| Formula | Space group | Case | measured | Theory | Remark | Result |
|---|---|---|---|---|---|---|
| TiGeO4 | Cmmm | 1 + 1 superlattice | - | GGA-PBEsol | - | onset energy of strong light absorption (abs. coeff. 10/μm) 3.223 eV; reflectance at 589 nm 20.24 %; k at 589 nm 0.085; 193 nm refractive index 2.288 |
| Pb3SnSeSTe2 | Pm | 2 + 2 superlattice | - | r²SCAN | doubtful: the cells may differ in a second way, such as a distortion that only some of them made, so their differences needn't come from the stated change | onset energy of strong light absorption (abs. coeff. 10/μm) 1.375 eV; reflectance at 589 nm 55.49 %; 589 nm refractive index 5.726; k at 589 nm 2.494 |
| Zn₂Cd₂SeTe₃ | R3m, #160 | superlattice with 4/4 periodicity | - | GGA-PBEsol | - | onset energy of strong light absorption (abs. coeff. 10/μm) 2.142 eV; reflectance at 589 nm 31.48 %; 589 nm refractive index 3.498; k at 589 nm 0.432; 193 nm refractive index 1.413; k at 193 nm 2.317 |
| K6OSe2 | P-3m1 | - | - | CAM-B3LYP | - | onset energy of strong light absorption (abs. coeff. 10/μm) 6.174 eV; reflectance at 589 nm 6.559 %; 589 nm refractive index 1.689; k at 589 nm 0.000; 193 nm refractive index 2.115; k at 193 nm 0.247 |
| YZnAsO | P4/nmm | - | - | DD-r²SCANH | - | onset energy of strong light absorption (abs. coeff. 10/μm) 3.109 eV; reflectance at 589 nm 27.98 %; 589 nm refractive index 3.246; k at 589 nm 0.000; 193 nm refractive index 1.296; k at 193 nm 2.255 |
| Sr₂MnZnO₂Se₂ | P3m1, #156 | - | - | r²SCAN | doubtful: two programs disagree under PBEsol | onset energy of strong light absorption (abs. coeff. 10/μm) 3.731 eV |
| delafossite CuScO₂ | R-3m, #166 | - | - | GGA-PBEsol | - | onset energy of strong light absorption (abs. coeff. 10/μm) 2.392 eV; reflectance at 589 nm 25.01 %; 589 nm refractive index 3.000; k at 589 nm 0.033; 193 nm refractive index 2.269; k at 193 nm 0.984 |
| chalcopyrite CuBS₂ | - | - | - | HSE | - | onset energy of strong light absorption (abs. coeff. 10/μm) 4.199 eV; reflectance at 589 nm 20.43 %; 589 nm refractive index 2.650; k at 589 nm 0.000; 193 nm refractive index 2.574; k at 193 nm 1.843 |
| chalcopyrite CuGaS2 | I-42d | - | refractive index 2.67 (chalcopyrite) | GGA-PBEsol | - | onset energy of strong light absorption (abs. coeff. 10/μm) 2.116 eV; reflectance at 589 nm 31.96 %; 589 nm refractive index 3.540; k at 589 nm 0.447; 193 nm refractive index 2.500; k at 193 nm 2.183 |
| Sc2InAlN4 | Pm | - | - | LAK | - | onset energy of strong light absorption (abs. coeff. 10/μm) 3.861 eV; reflectance at 589 nm 18.31 %; 589 nm refractive index 2.496; k at 589 nm 0.000; 193 nm refractive index 2.331; k at 193 nm 1.778 |
| Mg₂SnGeO₆ | C2/m, #12 | superlattice with 1/1 periodicity | - | MS0 | - | onset energy of strong light absorption (abs. coeff. 10/μm) 4.580 eV; reflectance at 589 nm 10.83 %; 589 nm refractive index 1.981; k at 589 nm 0.000; 193 nm refractive index 2.173; k at 193 nm 0.451 |
| Rb6TeSe5 | P31m | - | - | DFT-LDA | - | onset energy of strong light absorption (abs. coeff. 10/μm) 2.247 eV; reflectance at 589 nm 23.55 %; 589 nm refractive index 2.872; k at 589 nm 0.190; 193 nm refractive index 1.228; k at 193 nm 1.268 |
| strontium cadmium bismuth hydride (SrCdBiH) | P4/nmm, #129 | - | - | r²SCAN+D4 | - | onset energy of strong light absorption (abs. coeff. 10/μm) 1.789 eV; reflectance at 589 nm 44.87 %; k at 589 nm 1.286; 193 nm refractive index 0.818; k at 193 nm 1.824 |
| GeSeS | P-4m2, #115 | superlattice with 2/2 periodicity | - | evGW0@r²SCAN | - | onset energy of strong light absorption (abs. coeff. 10/μm) 3.987 eV; reflectance at 589 nm 20.71 %; 589 nm refractive index 2.664; k at 589 nm 0.118; 193 nm refractive index 2.967; k at 193 nm 2.004 |
| rutile GeO₂ | P4₂/mnm, #136 | - | refractive index 2.05 (tetragonal, rutile) | TASK | - | onset energy of strong light absorption (abs. coeff. 10/μm) 6.088 eV; reflectance at 589 nm 8.939 %; 589 nm refractive index 1.853; k at 589 nm 0.000; 193 nm refractive index 2.067; k at 193 nm 0.183 |
| Ge | P4₃2₁2, #96 | - | Ge (amorphous): refractive index 4 (long-wavelength limit) | HSEsol | - | onset energy of strong light absorption (abs. coeff. 10/μm) 1.465 eV; reflectance at 589 nm 56.85 %; 589 nm refractive index 6.173; k at 589 nm 2.404; 193 nm refractive index 0.965; k at 193 nm 2.616 |
| ZrCuSiAs-type LaZnAsO | - | - | - | r²SCAN+rVV10 | - | onset energy of strong light absorption (abs. coeff. 10/μm) 2.672 eV; reflectance at 589 nm 31.76 %; 589 nm refractive index 3.582; k at 589 nm 0.039; 193 nm refractive index 1.600; k at 193 nm 1.986 |
| scandium nitride (ScN) | P4₂/mnm, #136 | - | ScN (Fm-3m): refractive index 2.46 | GAM | - | onset energy of strong light absorption (abs. coeff. 10/μm) 3.097 eV; reflectance at 589 nm 22.87 %; 589 nm refractive index 2.833; k at 589 nm 0.000; 193 nm refractive index 2.099; k at 193 nm 2.215 |
| CuHg2BS4 | I-4 | - | - | GGA-PBEsol | - | onset energy of strong light absorption (abs. coeff. 10/μm) 1.661 eV; reflectance at 589 nm 37.61 %; 589 nm refractive index 3.679; k at 589 nm 1.302; 193 nm refractive index 1.929; k at 193 nm 1.787 |
| AlGaSSe₂ | Pmm2, #25 | superlattice with 2/2 periodicity | - | HSE | - | onset energy of strong light absorption (abs. coeff. 10/μm) 4.505 eV; reflectance at 589 nm 15.18 %; 589 nm refractive index 2.277; k at 589 nm 0.000; 193 nm refractive index 2.736; k at 193 nm 1.513 |
| Cu₂GeTeSe₂ | Cmc2₁, #36 | - | - | HSE | - | onset energy of strong light absorption (abs. coeff. 10/μm) 1.594 eV; reflectance at 589 nm 36.98 %; 589 nm refractive index 3.402; k at 589 nm 1.488; 193 nm refractive index 2.404; k at 193 nm 1.819 |
| Be4IrAl | F-43m | - | - | r²SCAN | - | onset energy of strong light absorption (abs. coeff. 10/μm) 1.532 eV; reflectance at 589 nm 44.20 %; 589 nm refractive index 4.635; k at 589 nm 1.212; 193 nm refractive index 2.826; k at 193 nm 2.681 |
| B₂AsP | P-4m2, #115 | superlattice with 1/1 periodicity | - | r²SCAN | - | onset energy of strong light absorption (abs. coeff. 10/μm) 3.646 eV; reflectance at 589 nm 27.45 %; 589 nm refractive index 3.201; k at 589 nm 0.019; 193 nm refractive index 2.996; k at 193 nm 3.905 |
| lanthanum yttrium aluminum oxide (LaYAl₂O₆) | P4/mmm, #123 | superlattice with 1/1 periodicity | - | DSH | doubtful: the result may have an error that comes from the set-up or the analysis | onset energy of strong light absorption (abs. coeff. 10/μm) 7.044 eV; 193 nm refractive index 2.365; k at 193 nm 0.004 |